Relaxed structures from a DFT study of In on Si's site at the Si core of the Frank partial of vacancy type in SiC (P63mc)

They can include metastable forms and reference structures, such as a clean host or a free molecule. Learned potentials proposed many of the starting structures, and made any amorphous part.

The defect in the dipole's cell (C360InSi359, charge +1), relaxed in r2SCAN:
720
Lattice="15.9459 -19.0004 0.0069 16.0182 19.0004 0.1043 0 0 12.3107" pbc="T T T"
C 14.195 -6.488 0.046
C 19.479 -6.55 0.062
Si 15.981 -5.931 0.06
Si 21.232 -5.874 0.068
C 16.03 -4.06 0.09
C 21.243 -4.01 0.084
C 10.711 -3.706 0.061
Si 17.791 -3.44 0.092
Si 12.55 -3.335 0.092
Si 22.976 -3.343 0.09
C 17.869 -1.565 0.121
C 23.081 -1.475 0.123
Si 16.128 -0.936 0.136
Si 21.307 -0.936 0.118
C 21.234 0.903 0.108
Si 19.509 1.553 0.121
C 8.99 2.864 0.115
C 24.687 3.142 0.105
C 14.293 3.41 0.146
C 19.487 3.423 0.111
Si 10.734 3.745 0.145
Si 21.241 3.994 0.093
Si 16.029 4.057 0.13
C 10.689 5.604 0.109
Si 7.119 5.746 0.064
C 16.01 5.93 0.109
Si 12.456 6.374 0.109
Si 17.768 6.573 0.1
C 7.128 7.655 0.063
C 12.468 8.253 0.092
C 17.769 8.463 0.085
Si 10.66 8.681 0.084
Si 15.992 9.076 0.086
C 10.664 10.566 0.067
C 12.693 -1.51 0.168
Si 10.982 -0.869 0.222
C 28.191 -0.406 0.205
C 16.127 0.93 0.162
Si 14.389 1.55 0.187
C 11.046 0.919 0.28
Si 24.321 1.367 0.29
Si 9.225 1.024 0.391
Si 6.361 0.232 1.224
C 8.002 -3.316 1.407
Si 4.464 -2.305 1.425
C 4.499 -0.357 1.353
C 16.787 -16.756 1.483
C 18.619 -14.201 1.525
C 13.23 -14.04 1.515
Si 15.033 -13.489 1.523
Si 20.408 -13.518 1.549
C 15.04 -11.571 1.547
C 9.727 -11.085 1.531
Si 13.285 -10.822 1.542
C 7.946 -8.381 1.506
Si 11.515 -8.144 1.542
C 6.168 -5.672 1.48
Si 7.973 -5.22 1.464
C 2.636 -2.904 1.456
Si 0.816 0.318 1.452
C 25.358 0.401 1.534
C 6.352 2.286 1.48
Si 2.67 2.877 1.477
C 20.402 -11.588 1.573
Si 18.608 -10.998 1.562
C 18.599 -9.098 1.579
C 13.265 -8.931 1.558
C 23.927 -8.745 1.601
Si 16.83 -8.458 1.575
Si 22.119 -8.309 1.594
C 16.844 -6.568 1.596
C 22.12 -6.439 1.605
C 11.52 -6.263 1.556
Si 18.609 -5.94 1.604
Si 13.34 -5.831 1.587
Si 23.871 -5.725 1.609
C 18.645 -4.065 1.626
C 13.398 -3.983 1.627
C 23.854 -3.906 1.614
Si 15.181 -3.419 1.633
Si 20.392 -3.409 1.629
Si 9.82 -3.009 1.603
Si 25.507 -2.993 1.605
C 29.141 -2.977 1.611
Si 24.222 -1.141 1.594
C 30.939 -0.318 1.588
Si 27.296 0.477 1.596
Si 22.172 1.541 1.575
C 27.376 2.507 1.597
Si 29.2 3.023 1.601
Si 8.04 3.307 1.629
C 22.077 3.382 1.639
Si 23.854 3.839 1.617
C 8.03 5.218 1.615
C 23.925 5.668 1.631
C 18.642 5.93 1.639
Si 25.745 6.027 1.622
Si 9.777 6.096 1.641
Si 15.124 6.536 1.644
Si 20.414 6.509 1.63
C 9.798 7.981 1.625
Si 7.983 8.374 1.604
C 15.124 8.421 1.628
C 20.42 8.39 1.618
Si 23.991 8.734 1.619
Si 13.329 8.939 1.627
Si 18.656 9.077 1.62
C 13.321 10.839 1.611
C 18.645 10.974 1.607
Si 11.512 11.298 1.603
Si 22.203 11.421 1.604
Si 16.862 11.628 1.607
C 11.499 13.22 1.593
C 16.848 13.55 1.593
Si 13.236 14.067 1.603
Si 18.645 14.172 1.584
Si 14.997 16.737 1.584
C 15.276 -1.555 1.673
C 20.478 -1.542 1.663
Si 13.549 -0.915 1.704
Si 18.723 -0.938 1.664
C 13.57 0.926 1.735
C 18.724 0.93 1.687
Si 16.97 1.564 1.694
C 11.68 3.321 1.695
C 16.9 3.438 1.669
Si 13.409 3.99 1.681
Si 18.642 4.057 1.655
C 13.372 5.84 1.651
C 9.952 -1.178 1.79
Si 11.829 1.507 1.793
C 8.767 -0.069 2.039
C 7.287 -0.559 2.609
Si 7.185 -2.509 2.901
Si 3.579 0.305 2.929
C 14.053 -16.696 3.032
Si 15.885 -16.099 3.03
Si 8.848 -7.843 3.045
C 8.835 -5.946 3.021
Si 5.317 -4.945 3.012
C 5.352 -3.002 2.973
C 1.738 -0.328 2.976
C 3.591 2.237 3.007
Si 5.408 2.908 3.029
C 15.915 -14.174 3.057
Si 17.716 -13.556 3.068
Si 12.381 -13.305 3.059
C 17.717 -11.638 3.095
C 12.375 -11.392 3.077
Si 15.943 -10.97 3.09
Si 21.266 -10.887 3.121
Si 10.635 -10.561 3.07
C 15.936 -9.075 3.108
C 21.254 -8.998 3.128
C 10.601 -8.674 3.076
Si 14.179 -8.366 3.101
Si 19.474 -8.437 3.123
Si 24.802 -8.048 3.145
C 14.196 -6.488 3.123
C 19.483 -6.547 3.14
C 24.806 -6.176 3.146
Si 15.982 -5.931 3.137
Si 21.238 -5.87 3.145
Si 10.663 -5.569 3.094
Si 26.53 -5.277 3.144
C 10.711 -3.706 3.139
Si 23.001 -3.332 3.149
C 26.504 -3.339 3.143
Si 28.189 -2.359 3.137
C 23.179 -1.421 3.147
C 28.116 -0.281 3.143
Si 30.004 0.347 3.123
Si 24.801 1.241 3.077
C 24.652 3.043 3.145
Si 26.58 3.316 3.146
C 5.384 4.872 3.08
Si 7.119 5.746 3.142
C 7.128 7.654 3.141
C 10.667 10.561 3.145
C 21.306 10.85 3.145
C 15.98 10.975 3.149
Si 14.181 11.541 3.149
Si 19.541 11.588 3.143
C 14.159 13.476 3.14
C 19.534 13.506 3.125
Si 15.94 14.177 3.132
C 15.921 16.106 3.121
Si 17.743 16.746 3.101
C 16.03 -4.06 3.167
C 21.259 -3.998 3.159
Si 17.791 -3.439 3.168
Si 12.549 -3.335 3.169
C 17.869 -1.564 3.196
C 12.69 -1.511 3.245
Si 16.129 -0.937 3.211
Si 21.386 -0.912 3.182
C 16.134 0.929 3.231
C 21.42 0.932 3.219
Si 19.601 1.562 3.214
C 8.99 2.865 3.193
C 14.296 3.409 3.221
C 19.499 3.424 3.197
Si 10.733 3.745 3.222
Si 21.246 3.996 3.191
Si 16.031 4.057 3.205
C 26.582 5.232 3.156
C 10.689 5.604 3.187
C 16.011 5.929 3.184
C 21.276 5.854 3.174
Si 23.067 6.348 3.163
Si 12.457 6.373 3.187
Si 17.769 6.572 3.176
C 23.074 8.215 3.159
C 12.469 8.25 3.169
C 17.77 8.462 3.161
Si 10.662 8.678 3.162
Si 21.319 8.963 3.156
Si 15.993 9.074 3.163
Si 10.98 -0.869 3.299
Si 14.393 1.55 3.259
C 11.044 0.919 3.357
Si 9.224 1.024 3.468
Si 6.362 0.231 4.302
C 4.503 -0.357 4.432
Si 7.973 -5.221 4.542
C 8.002 -3.316 4.484
C 2.64 -2.905 4.534
Si 4.466 -2.306 4.503
Si 0.81 0.32 4.526
C 16.79 -16.756 4.564
C 18.619 -14.201 4.603
C 13.233 -14.04 4.594
Si 15.035 -13.488 4.6
Si 20.408 -13.519 4.627
C 15.04 -11.571 4.623
C 9.728 -11.098 4.604
Si 18.609 -10.998 4.64
Si 13.284 -10.824 4.619
C 13.265 -8.933 4.632
C 7.947 -8.38 4.584
Si 11.516 -8.142 4.619
C 11.521 -6.262 4.633
C 6.168 -5.672 4.558
C 25.354 0.42 4.613
C 6.352 2.286 4.558
Si 2.671 2.877 4.556
C 20.402 -11.589 4.652
C 18.599 -9.097 4.656
C 23.926 -8.75 4.68
Si 16.831 -8.458 4.652
Si 22.12 -8.31 4.671
C 16.846 -6.567 4.673
C 22.121 -6.439 4.682
Si 18.611 -5.938 4.681
Si 13.34 -5.831 4.663
Si 23.87 -5.721 4.683
C 18.65 -4.061 4.7
C 13.398 -3.982 4.703
C 23.851 -3.896 4.686
Si 15.18 -3.419 4.709
Si 20.399 -3.401 4.698
Si 9.819 -3.009 4.681
Si 25.51 -2.993 4.685
C 29.129 -2.951 4.673
C 15.273 -1.554 4.746
C 20.503 -1.532 4.714
Si 24.242 -1.128 4.675
Si 18.736 -0.937 4.727
C 30.919 -0.314 4.656
Si 27.276 0.509 4.656
C 18.733 0.93 4.743
C 27.379 2.515 4.682
Si 29.206 3.027 4.681
Si 8.04 3.308 4.706
C 16.897 3.438 4.743
C 22.086 3.362 4.742
Si 23.864 3.802 4.709
Si 18.637 4.058 4.734
C 8.03 5.218 4.693
C 23.93 5.644 4.687
C 13.372 5.84 4.728
C 18.639 5.932 4.716
Si 25.749 6.006 4.703
Si 9.778 6.096 4.718
Si 15.125 6.535 4.721
Si 20.408 6.518 4.707
C 9.799 7.981 4.703
Si 7.983 8.371 4.683
C 15.125 8.419 4.705
C 20.416 8.396 4.695
Si 23.993 8.735 4.695
Si 13.33 8.935 4.705
Si 18.654 9.079 4.697
C 13.322 10.833 4.689
C 18.645 10.975 4.685
Si 11.515 11.292 4.684
Si 22.204 11.42 4.682
Si 16.863 11.628 4.685
C 11.503 13.21 4.678
C 16.851 13.548 4.671
Si 13.232 14.071 4.674
Si 18.647 14.171 4.662
Si 14.992 16.743 4.657
Si 13.547 -0.915 4.779
C 13.569 0.926 4.807
Si 16.975 1.563 4.756
C 11.68 3.321 4.771
Si 13.409 3.989 4.757
C 9.952 -1.178 4.868
Si 11.829 1.507 4.868
Si 22.199 1.521 4.882
C 8.767 -0.069 5.117
C 7.288 -0.56 5.687
Si 7.186 -2.509 5.98
C 1.736 -0.328 6.049
Si 3.578 0.304 6.005
Si 24.483 1.272 6.048
C 14.047 -16.697 6.112
Si 15.881 -16.1 6.109
C 15.913 -14.175 6.135
Si 17.715 -13.557 6.145
Si 12.382 -13.296 6.138
Si 10.637 -10.561 6.144
Si 8.849 -7.843 6.122
C 8.835 -5.946 6.099
Si 5.318 -4.945 6.09
C 5.352 -3.002 6.052
C 3.59 2.237 6.086
Si 5.408 2.908 6.107
C 17.717 -11.638 6.172
C 12.382 -11.384 6.155
Si 15.943 -10.971 6.167
Si 21.265 -10.887 6.199
C 15.935 -9.075 6.184
C 21.253 -8.998 6.205
C 10.602 -8.673 6.15
Si 14.179 -8.366 6.177
Si 19.474 -8.437 6.2
Si 24.802 -8.047 6.221
C 14.196 -6.489 6.199
C 19.482 -6.547 6.218
C 24.806 -6.176 6.22
Si 15.981 -5.931 6.214
Si 21.236 -5.87 6.221
Si 10.663 -5.568 6.171
Si 26.528 -5.275 6.225
C 16.03 -4.06 6.242
C 21.253 -3.999 6.233
C 10.711 -3.706 6.216
Si 17.791 -3.439 6.241
Si 12.549 -3.335 6.246
Si 22.991 -3.325 6.222
C 26.5 -3.339 6.224
Si 28.179 -2.356 6.207
C 23.155 -1.416 6.214
C 28.086 -0.281 6.174
Si 29.987 0.348 6.193
C 24.7 3.095 6.218
Si 26.551 3.325 6.231
C 5.384 4.872 6.159
C 26.599 5.248 6.233
Si 7.119 5.746 6.22
C 21.268 5.863 6.246
Si 23.065 6.345 6.228
C 7.128 7.654 6.22
C 23.074 8.213 6.229
C 12.469 8.25 6.247
C 17.77 8.462 6.239
Si 10.662 8.678 6.24
Si 21.319 8.963 6.232
Si 15.993 9.074 6.241
C 10.667 10.561 6.225
C 21.306 10.85 6.223
C 15.979 10.975 6.226
Si 14.181 11.541 6.224
Si 19.541 11.587 6.221
C 14.159 13.476 6.21
C 19.534 13.506 6.204
Si 15.94 14.176 6.206
C 15.92 16.106 6.191
Si 17.742 16.746 6.176
C 17.867 -1.564 6.258
C 12.691 -1.51 6.322
Si 16.127 -0.935 6.28
Si 21.35 -0.917 6.267
C 16.13 0.93 6.296
Si 14.39 1.551 6.33
Si 19.526 1.556 6.308
C 8.99 2.865 6.27
C 14.293 3.41 6.298
C 19.482 3.425 6.276
Si 10.734 3.745 6.299
Si 21.228 4.01 6.268
Si 16.029 4.057 6.282
C 10.689 5.604 6.264
C 16.01 5.929 6.262
Si 12.457 6.373 6.264
Si 17.768 6.572 6.254
Si 10.981 -0.869 6.376
C 11.045 0.919 6.433
C 21.26 0.916 6.353
Si 9.225 1.024 6.545
Si 6.361 0.231 7.38
C 4.5 -0.357 7.509
C 16.784 -16.757 7.642
C 6.168 -5.672 7.636
Si 7.973 -5.22 7.62
C 8.002 -3.316 7.562
C 2.637 -2.904 7.612
Si 4.465 -2.306 7.581
Si 0.808 0.318 7.598
C 6.352 2.286 7.636
Si 2.668 2.877 7.634
C 18.618 -14.202 7.68
C 13.229 -14.04 7.672
Si 15.031 -13.49 7.679
Si 20.408 -13.519 7.705
C 15.04 -11.572 7.701
C 20.402 -11.588 7.73
C 9.727 -11.084 7.677
Si 18.608 -10.999 7.717
Si 13.287 -10.819 7.697
C 18.598 -9.098 7.733
C 13.266 -8.929 7.71
Si 16.829 -8.459 7.729
C 7.945 -8.381 7.661
Si 22.119 -8.309 7.748
Si 11.515 -8.143 7.696
C 11.521 -6.263 7.71
Si 13.34 -5.831 7.741
C 29.135 -2.976 7.732
C 30.924 -0.319 7.717
C 25.243 0.449 7.678
Si 27.204 0.5 7.695
Si 23.858 3.834 7.748
C 16.849 13.549 7.748
Si 13.233 14.068 7.744
Si 18.645 14.171 7.739
Si 14.991 16.736 7.727
C 23.927 -8.745 7.76
C 16.842 -6.57 7.751
C 22.118 -6.439 7.758
Si 18.607 -5.942 7.758
Si 23.868 -5.721 7.755
C 18.639 -4.069 7.777
C 13.398 -3.982 7.781
C 23.846 -3.902 7.755
Si 15.181 -3.418 7.786
Si 20.384 -3.416 7.773
Si 9.82 -3.009 7.759
Si 25.494 -2.979 7.76
C 15.277 -1.553 7.822
C 20.457 -1.556 7.779
Si 24.204 -1.121 7.751
Si 18.706 -0.939 7.8
C 18.669 0.927 7.829
Si 16.939 1.564 7.839
C 27.362 2.512 7.76
Si 29.185 3.021 7.758
Si 8.04 3.307 7.784
C 11.679 3.321 7.849
C 16.888 3.44 7.823
C 22.069 3.389 7.8
Si 13.408 3.99 7.834
Si 18.63 4.061 7.813
C 8.03 5.218 7.771
C 23.924 5.669 7.755
C 13.371 5.84 7.806
C 18.638 5.934 7.795
Si 25.748 6.027 7.768
Si 9.777 6.096 7.796
Si 15.123 6.536 7.799
Si 20.409 6.515 7.788
C 9.798 7.981 7.781
Si 7.983 8.373 7.761
C 15.124 8.421 7.783
C 20.418 8.394 7.775
Si 23.992 8.733 7.771
Si 13.329 8.939 7.782
Si 18.655 9.079 7.776
C 13.321 10.839 7.766
C 18.645 10.975 7.762
Si 11.512 11.298 7.765
Si 22.204 11.421 7.76
Si 16.862 11.629 7.762
C 11.499 13.219 7.761
C 9.953 -1.178 7.946
Si 13.549 -0.915 7.856
C 13.569 0.927 7.882
Si 11.829 1.507 7.945
Si 22.105 1.544 7.913
C 8.768 -0.068 8.195
C 7.288 -0.559 8.765
Si 24.28 1.365 9.019
C 5.352 -3.002 9.129
Si 7.186 -2.508 9.057
C 28.137 -0.401 9.091
C 1.728 -0.329 9.127
Si 3.574 0.304 9.083
C 14.024 -16.705 9.191
Si 15.87 -16.105 9.188
C 15.91 -14.177 9.213
Si 17.712 -13.559 9.223
Si 12.377 -13.287 9.211
C 17.716 -11.639 9.25
C 12.383 -11.377 9.232
Si 15.943 -10.969 9.244
Si 10.636 -10.561 9.222
C 10.601 -8.673 9.23
Si 8.848 -7.844 9.2
C 8.835 -5.946 9.177
Si 10.663 -5.569 9.249
Si 5.317 -4.945 9.167
C 23.072 -1.474 9.248
Si 29.983 0.326 9.246
C 3.589 2.236 9.163
Si 5.407 2.908 9.184
C 5.384 4.871 9.236
Si 21.265 -10.885 9.277
C 15.935 -9.075 9.262
C 21.254 -8.993 9.285
Si 14.178 -8.365 9.256
Si 19.472 -8.439 9.278
Si 24.799 -8.037 9.302
C 19.478 -6.551 9.296
C 14.195 -6.488 9.278
C 24.802 -6.159 9.301
Si 15.98 -5.932 9.292
Si 21.231 -5.875 9.298
Si 26.52 -5.255 9.306
C 16.028 -4.061 9.321
C 21.241 -4.012 9.31
C 10.712 -3.706 9.294
Si 17.788 -3.442 9.321
Si 12.551 -3.335 9.324
Si 22.972 -3.339 9.283
C 26.487 -3.307 9.304
Si 28.19 -2.361 9.251
C 17.863 -1.568 9.344
Si 21.297 -0.937 9.315
C 8.991 2.864 9.348
C 24.68 3.134 9.264
Si 26.519 3.375 9.278
Si 21.236 3.998 9.343
C 26.588 5.281 9.296
C 10.689 5.604 9.343
Si 7.118 5.746 9.298
C 16.008 5.931 9.341
C 21.271 5.854 9.331
Si 23.069 6.337 9.31
Si 12.457 6.374 9.342
Si 17.766 6.574 9.332
C 7.127 7.655 9.297
C 23.076 8.209 9.311
C 12.468 8.253 9.325
C 17.769 8.464 9.317
Si 10.66 8.681 9.318
Si 21.32 8.962 9.311
Si 15.991 9.076 9.319
C 10.663 10.566 9.303
C 21.306 10.85 9.301
C 15.978 10.977 9.304
Si 14.179 11.546 9.303
Si 19.541 11.587 9.298
C 14.156 13.484 9.29
C 19.534 13.506 9.281
Si 15.937 14.179 9.285
C 15.915 16.108 9.27
Si 17.738 16.746 9.254
C 12.694 -1.509 9.4
Si 16.123 -0.935 9.363
C 16.112 0.93 9.383
C 21.196 0.9 9.381
Si 14.38 1.551 9.413
Si 19.483 1.554 9.372
C 14.289 3.41 9.377
C 19.481 3.424 9.353
Si 10.734 3.745 9.378
Si 16.024 4.059 9.361
Si 10.983 -0.869 9.454
C 11.048 0.919 9.512
Si 9.227 1.024 9.623
Si 6.361 0.231 10.457
C 8.002 -3.316 10.64
C 4.499 -0.357 10.586
C 16.782 -16.758 10.717
C 13.233 -14.022 10.749
C 7.946 -8.382 10.739
C 6.168 -5.672 10.713
Si 7.973 -5.221 10.698
C 2.636 -2.904 10.689
Si 4.464 -2.306 10.658
Si 0.799 0.318 10.677
C 6.352 2.286 10.713
Si 2.667 2.876 10.71
C 18.617 -14.202 10.758
Si 15.034 -13.483 10.756
Si 20.407 -13.519 10.782
C 15.043 -11.567 10.779
C 20.401 -11.588 10.807
C 9.726 -11.09 10.759
Si 18.607 -10.999 10.795
Si 13.288 -10.817 10.774
C 18.597 -9.099 10.811
C 13.266 -8.927 10.789
C 23.927 -8.744 10.835
Si 16.829 -8.459 10.807
Si 22.123 -8.299 10.827
Si 11.515 -8.143 10.774
C 16.842 -6.57 10.829
C 22.127 -6.422 10.838
C 11.521 -6.263 10.789
Si 18.606 -5.942 10.836
Si 13.34 -5.831 10.819
Si 23.879 -5.682 10.837
C 23.859 -3.833 10.84
Si 9.82 -3.009 10.836
Si 25.503 -2.866 10.837
C 29.121 -2.945 10.823
Si 23.938 -1.049 10.836
C 30.902 -0.32 10.802
In 27.235 0.523 10.815
C 23.931 0.782 10.833
C 27.307 2.716 10.838
Si 29.176 3.048 10.836
Si 23.875 3.795 10.841
C 8.03 5.218 10.848
C 23.925 5.643 10.849
Si 7.983 8.374 10.838
C 13.32 10.84 10.844
C 18.644 10.976 10.84
Si 11.513 11.3 10.839
Si 22.204 11.42 10.838
Si 16.861 11.63 10.84
C 11.5 13.22 10.831
C 16.848 13.551 10.826
Si 13.228 14.082 10.827
Si 18.645 14.172 10.817
Si 14.984 16.74 10.808
C 18.639 -4.068 10.857
C 13.399 -3.982 10.86
Si 15.181 -3.418 10.866
Si 20.387 -3.418 10.855
C 15.277 -1.553 10.906
C 20.467 -1.555 10.874
Si 13.549 -0.915 10.937
Si 18.708 -0.942 10.886
C 18.66 0.924 10.909
Si 22.087 1.461 10.88
Si 16.934 1.563 10.92
Si 8.04 3.307 10.862
C 11.679 3.321 10.928
C 22.097 3.318 10.872
C 16.887 3.439 10.901
Si 13.408 3.99 10.914
Si 18.628 4.062 10.888
C 13.371 5.841 10.885
C 18.637 5.934 10.872
Si 25.746 6.018 10.851
Si 9.777 6.097 10.874
Si 15.123 6.536 10.878
Si 20.409 6.517 10.863
C 9.797 7.982 10.858
C 15.123 8.422 10.861
C 20.417 8.395 10.852
Si 23.992 8.732 10.85
Si 13.329 8.94 10.86
Si 18.654 9.079 10.853
C 9.953 -1.178 11.023
C 13.57 0.927 10.968
Si 11.829 1.507 11.027
C 8.768 -0.068 11.272
C 7.288 -0.559 11.842
Si 7.185 -2.508 12.134
Si 5.317 -4.945 12.245
C 5.351 -3.002 12.206
C 1.729 -0.328 12.204
Si 3.574 0.304 12.159
C 3.589 2.236 12.239
C 14.031 -16.706 12.261
Si 15.874 -16.103 12.261
C 15.911 -14.176 12.29
Si 17.713 -13.558 12.301
Si 12.38 -13.285 12.293
C 17.716 -11.639 12.328
C 12.383 -11.377 12.309
Si 15.943 -10.969 12.323
Si 10.636 -10.561 12.301
C 15.935 -9.075 12.341
C 10.601 -8.673 12.308
Si 14.178 -8.366 12.335
Si 8.848 -7.843 12.277
C 8.835 -5.947 12.254
Si 10.663 -5.569 12.327
Si 5.407 2.908 12.261
C 5.384 4.871 12.313
C 15.915 16.108 12.349
Si 17.738 16.746 12.331
Si 21.266 -10.885 12.353
C 21.254 -8.993 12.359
Si 19.473 -8.438 12.355
Si 24.8 -8.038 12.373
C 24.803 -6.16 12.373
Si 26.523 -5.256 12.369
C 26.495 -3.305 12.366
Si 28.206 -2.365 12.396
Si 30.007 0.323 12.372
Si 26.529 3.38 12.398
C 26.59 5.283 12.406
C 21.274 5.851 12.396
Si 23.069 6.337 12.388
C 23.076 8.208 12.389
Si 21.32 8.961 12.389
C 21.306 10.849 12.378
C 15.978 10.977 12.382
Si 14.179 11.547 12.379
Si 19.541 11.587 12.376
C 14.156 13.485 12.368
C 19.533 13.506 12.359
Si 15.937 14.18 12.363
